{"compound": "monoclinic C₁₆H₈Br₂P₂O₂", "space_group": "P2₁/c", "method": "HSE06+D3", "remark": "doubtful: the cells may differ in a second way, such as a distortion that only some of them made, so their differences needn't come from the stated change; without LO-TO splitting", "top zone-centre optical mode [cm⁻¹]": 3650}